{"compound": "Rb₂SeCl₃I₃", "space_group": "R3m, No. 160", "system": "at 2 gigapascals", "method": "HSE06@PBE", "theoretical lowest direct bandgap [eV]": 1.962}
{"compound": "TaW₂", "space_group": "Fmmm, No. 69", "system": "biaxially strained by +2.4% in the (001) plane", "method": "MACE-MPA-0 (machine-learned potential)", "remark": "without LO-TO splitting", "maximum zone-center phonon frequency (no LO-TO splitting) [cm^-1]": 178}
{"compound": "ordered In₀.₇₅Ga₀.₂₅Sb", "space_group": "R3m, No. 160", "method": "PET-OMAD-S (machine-learned potential)", "K0 [GPa]": 42}
{"compound": "cubic Cs₂AgSbBr₆", "method": "SevenNet-l3i5 (machine-learned potential)", "mean atomic volume [Å³ per atom]": 37}
{"compound": "ordered Zr₀.₅Ti₀.₅C", "space_group": "P4/mmm, No. 123", "method": "PET-MAD-S 1.6 (machine-learned potential)", "mean atomic volume [Å³ per atom]": 12}
{"compound": "ordered ZnSe₀.₅Te₀.₅", "space_group": "P3m1, No. 156", "system": "biaxially strained by -0.5% in the (112̄0) plane", "method": "PBEsol", "energy relative to the unstrained structure [meV atom⁻¹]": 0.553, "average in-plane stress (tensile positive) [GPa]": -0.522}
{"compound": "ordered In₀.₅Al₀.₅Sb", "space_group": "Cm, No. 8", "method": "LDA", "theoretical bandgap energy [eV]": 0.0}
{"compound": "ordered In₀.₅Ga₀.₅Sb", "space_group": "P3m1, No. 156", "method": "PBEsol", "remark": "doubtful", "single-crystal elastic constant C44 [GPa]": 19.34, "Poisson's ratio νH in the Hill approximation": 0.281, "Vickers hardness predicted by an empirical model [GPa]": 3.555, "aggregate compressional wave velocity VP [km s⁻¹]": 3.707, "vt (polycrystal) [km s⁻¹]": 2.045, "Debye characteristic temperature from elastic data [K]": 214.7}
{"compound": "LiAg₂", "space_group": "P3̄m1, No. 164", "method": "PBE+D3(BJ)", "ΔHf [eV per atom]": -0.1}
{"compound": "Na2In3Sn2Pb", "space_group": "Pmmm", "method": "PBE", "ΔHf [eV per atom]": -0.1}
{"compound": "Sr₂BiTaO₆", "space_group": "I4/m, No. 87", "method": "LDA", "conduction-band effective mass [m₀]": 0.59}
{"compound": "ordered AlP₀.₂₅Sb₀.₇₅", "space_group": "Pmm2, No. 25", "system": "biaxially strained by +1% in the (001) plane", "method": "PBEsol", "lattice parameter along the a axis [Å]": 4.279, "cell parameter along the b axis [Å]": 8.576, "c [Å]": 5.902, "calculated density [g/cc]": 3.866, "nearest-neighbor distance averaged over all atoms [Å]": 2.534, "minimum distance from Sb to its nearest neighbors [Å]": 2.648}